DFT results

At the r²SCAN level, Ru$_{4}$Co$_{4}$Si$_{3}$Ge (Pm) shows a mean interatomic distance between ruthenium and its 13 nearest neighbouring atoms of 2.656 Å.
At the HSE06 level, Rh substituting for Ni in L12 Ni3Fe (Pm-3m) (1 in 24) (remark: doubtful) shows a total magnetic moment per cell of 47.72 μ_B.
According to PBEsol, the Cd$_{3}$Zn$_{2}$Se$_{2}$Te$_{3}$ (11$\bar{2}$0) surface (R3m) (4.4 Å film) has a calculated direct band gap of 2.021 eV.
According to r²SCAN+D3(BJ)-ATM, the $\mathrm{Ge_{P}}$ defect in aluminum phosphate (Cmcm) (1 in 8) has a total magnetic moment per cell of 1 μ_B and a largest single-site spin moment (m$_{max}$) of 0.291 μ_B.
At the r²SCAN level, a film, in (110) orientation, of Sr$_{4}$Mg$_{3}$Zn$_{2}$ (about 8 Å thick (on the ordered crystal's own axes), with Cd for the outermost Zn) shows a near-Fermi-level density of states (DOS, window half-width ≈ 0.2 eV) of 0.919 states/eV per atom.
According to PBEsol, Zr$_{6}$GeBi$_{2}$ (P$\bar{6}$2m) has a mean atomic volume of 22.0 A^3/atom.
According to PBEsol, the $\mathrm{S_{O}}$ defect (next to 2 Nb and 1 V) in VNbO$_{4}$ (P2/c) (1 in 16) has a near-Fermi-level density of states (DOS, window half-width ≈ 0.4 eV) of 0.411 states/eV per atom, a spin polarisation near the Fermi level of 92.26 %, a total magnetic moment per cell of 8 μ_B and a largest single-site spin moment (m$_{max}$) of 1.462 μ_B.
According to r²SCAN, the $\mathrm{Co_{Ni}}$ defect (6-fold site) in La$_{7}$Ni$_{16}$ (Fmm2) (1 in 32) has a ΔE$_{sub}$ of 0.79 eV.
At the HSE06 level, In3P2As (P63mc) shows a calculated largest gap near E$_{F}$ of 1.007 eV and a calculated energy separation between the highest filled and lowest empty states of 1.007 eV.
At the HSE06 level, the La$_{3}$PdSn$_{3}$Ge$_{2}$ (10$\bar{1}$0) surface (P$\bar{6}$2m) (13.2 Å film) (remark: doubtful: the cells may differ in a second way, such as a distortion that only some of them made, so their differences needn't come from the stated change) shows a near-Fermi-level density of states (DOS, window half-width ≈ 0.2 eV) of 0.381 states/eV per atom.
At the optB86b-vdW level, the Mg$_{2}$SSe (010) surface (Pmmn) (16.0 Å film) shows a calculated E$_{gap}$ of 2.00 eV.
At the LDA level, the orthorhombic dichromium boride (010) surface (3.6 Å film) shows a near-Fermi-level density of states (DOS, window half-width ≈ 0.2 eV) of 1.004 states/eV per atom.
At the r²SCAN+D3(BJ) level, HfTi4Se8Te2 (P-3m1) shows a near-Fermi-level density of states (DOS, window half-width ≈ 0.4 eV) of 0.364 states/eV per atom.
At the PBEsol level, the (10-10) surface of Ti3ZnN (P63/mmc) (4.9 Å film) shows a workfunction of 4.29 eV.
At the HSE06 level, Te substituting for Cu in Ca2CuO3 (Immm) (1 in 5) shows a near-Fermi-level density of states (DOS, window half-width ≈ 0.4 eV) of 0.079 states/eV per atom.
At the r²SCAN level, the Nb$_{2}$MoZn (110) surface (P4/mmm) (4.6 Å film) shows a workfunction of 4.68 eV.
At the SOGGA level, the $\mathrm{W_{Ti}}$ defect (site 2 of 2) in Ti$_{3}$CrN$_{4}$ (Pmmm) (1 in 12) shows a near-Fermi-level density of states (DOS, window half-width ≈ 0.4 eV) of 0.479 states/eV per atom, a spin polarisation near the Fermi level of 13.20 % and a largest single-site spin moment (m$_{max}$) of 2.334 μ_B.
At the HSE06 level, the $\mathrm{V_{In}}^{0}$ defect in RuIn$_{2}$ (P4/mmm) (24-atom cell) shows a near-Fermi-level density of states (DOS, window half-width ≈ 0.4 eV) of 0.398 states/eV per atom.
At the LDA level, the AgIn$_{5}$ (110) surface (P4/mmm) (4.6 Å film) (remark: doubtful: it includes the strain energy of another functional's geometry) shows a surface energy γ of 0.72 J/m².
At the PET-OMat-S (machine-learned potential) level, the $\mathrm{V_{Al}}^{0}$ defect in MgGa$_{6}$Al (P4/mmm) (32-atom cell, from the pure elements) shows an energy of formation of 0.09 eV.
According to r²SCAN, Hg$_{2}$MgBe$_{2}$Se$_{3}$Te$_{2}$ (Cm) has a ΔH$_{f}$ of -0.55 eV/atom.
At the r²SCAN level, the Y$_{3}$PtZn$_{3}$Si$_{2}$ (10$\bar{1}$0) surface (P$\bar{6}$2m) (17.6 Å film) shows a mean nearest-neighbour distance of 2.701 Å, an extent of the slab's atomic coordinates along the surface normal of 16.68 Å and a shortest nearest-neighbor distance of 2.596 Å.
According to r²SCAN, W$_{2}$AlInO$_{8}$ (C2/c) has a calculated E$_{gap}$ of 0.00 eV.
At the r²SCAN level, the $\mathrm{V_{Br}}^{0}$ defect in potassium calcium bromide (R$\bar{3}$) (30-atom cell) shows a total magnetic moment per cell of 1 μ_B and a largest single-site spin moment (m$_{max}$) of 0.052 μ_B.
According to r²SCAN, the Ta$_{5}$Mo$_{4}$ (100) surface (I4/mmm) (14.5 Å film) has a mean nearest-neighbour distance of 2.710 Å, an extent of the slab's atomic coordinates along the surface normal of 13.01 Å and a shortest nearest-neighbor distance of 2.564 Å.
According to rMS-RPBEl, La substituting for Sr in Ba2SrCa (P4/mmm) (1 in 8) (remark: doubtful: it includes the strain energy of another functional's geometry) has a ΔE$_{sub}$ of 0.59 eV.
At the HSE06 level, the BaTiS$_{4}$ (110) surface (C2/c) (12.7 Å film) shows an E$_{vac}$ − E$_{VBM}$ of 5.37 eV.
At the r²SCAN+D3(BJ) level, Hf$_{4}$Se$_{7}$Te (P3m1) shows a lattice parameter a of 3.775 Å and a lattice parameter c of 25.17 Å.
At the BLYP level, Sc2Fe4SiGeC2 (Amm2) (remark: doubtful: it includes the strain energy of another functional's geometry) shows a ΔH$_{f}$ of -0.38 eV/atom.
According to HSE06, the La$_{2}$PtSn$_{2}$ (010) surface (C2/m) (4.6 Å film) has a near-Fermi-level density of states (DOS, window half-width ≈ 0.2 eV) of 0.486 states/eV per atom.
According to PBEsol, Cd$_{3}$AlGa$_{2}$Bi$_{3}$Te$_{3}$ (Cm) has a ΔH$_{f}$ of -0.14 eV/atom.
At the HSE12 level, the $\mathrm{V_{Ti}}^{0}$ defect in TiPdNi$_{4}$ (F$\bar{4}$3m) (24-atom cell) shows a near-Fermi-level density of states (DOS, window half-width ≈ 0.4 eV) of 0.543 states/eV per atom.